DFT results

Compound & System & Theory & Remark & top of the proposed energy profile, with the gas-phase reactant as the zero of energy [eV] \\
\hline
bond cleavage in SiH4* to yield SiH3* and H* on Mo(110) with an acetylacetonate adlayer of 1.7 ligands nm⁻² & 1.75 nm² cell, acac: acetylacetonate & RPBE//rev-vdW-DF2 & the search may have missed a lower arrangement of the layer; no saddle, as the path falls straight to the products; the top lies below the separated reactants or products & -1.55 \\